Compound	Symmetry	Case	Theory	Result
Th7Rh3	P63mc	-	r²SCAN	elastic shear modulus 26 GPa; Young's modulus 71 GPa
BaHg(211) slab	Pm-3m, cubic	-	r²SCAN	surface energy 0.50 J m⁻²
Ga2Al4O9	C2/m, monoclinic	temperature: 300, mass of: Ga, mass: 27.0	Boltzmann equation in the hybrid HSE06, with Ga's mass set to 27	proportion of lattice thermal conductivity due to interband phonon tunnelling at 300 K (Boltzmann transport, HSE06, modified mass for one element) 4.79 %; relative contribution of four-phonon processes to the scattering of heat-carrying modes at 300 K, from the HSE06 Boltzmann transport equation with the atomic mass of one element modified 3.4 %; MFP above which phonons carry half of the heat at 300 K (HSE06 Boltzmann transport, mass of one element altered) 72.4 nm; lattice thermal conductivity along the a axis at 300 K from the Boltzmann transport equation using HSE06, with the mass of one element altered 21.43 W m-1 K-1; κL along b at 300 K (BTE, HSE06, one element's mass modified) 30.39 W m-1 K-1; c-axis κL at 300 K (HSE06, phonon BTE, one element's mass modified) 24.66 W m-1 K-1
CuAu6Zn2	P42/mnm, tetragonal	-	r²SCAN	elastic shear modulus 21 GPa; Young's modulus 61 GPa
YSI	Pmmn	-	rev-vdW-DF2	V/N 33.8 A^3/atom
Ti2Sn3O10	Cmm2	-	r²SCAN	net magnetic moment μ 0.00 Bohr magnetons per atom
Cu7Zn9	Pm-3m	(211) surface	LDA	surface energy 1.57 J m⁻²
RaSrTi2O6(101) slab	P4/mmm, tetragonal	-	r²SCAN	surface energy 0.92 J m⁻²